Simulation summary

According to r2SCAN, a neutral Se vacancy in LiCu3TiSe4 in P-43m has a vacancy-induced change in total magnetic moment of 0.00 μ_B.